r2SCAN on HSE06 geometries run on diamond (C), Ti at a substitutional site (Ti_C), charge +1, spin 1/2, about C1 symmetry, nucleus: C with 4 C at 1.52 to 1.55 Å, 3.86 Å from the atom with the most spin, the lower in isotropic coupling's size of 2 such (remark: in a test radical the isotropic part was over 25% off the all-electron value) finished: A_iso(¹³C) = 11.6 MHz, anisotropic ¹³C HFC A_aniso (A∥ = A_iso + 2A_aniso) = 3.42 MHz
HSE06 hybrid DFT run on 4H-SiC (space group #186), B-S pair (B_Si–S_C), 4H polytype, charge 0, spin 1/2, on the hexagonal site of C and the hexagonal site of Si, about Cs symmetry, nucleus: C with 4 Si at 1.89 Å, 3.57 Å from the atom with the most spin, mean of 2 alike (remark: the cell is far too small for this state; sensitive to the k-mesh) finished: A_iso(¹³C) = 32.3 MHz, anisotropic ¹³C HFC A_aniso (A∥ = A_iso + 2A_aniso) = -0.20 MHz, net spin within the atom's Voronoi cell = 0.006 electrons, s-orbital spin population in the atom's PAW sphere = 0.004 electrons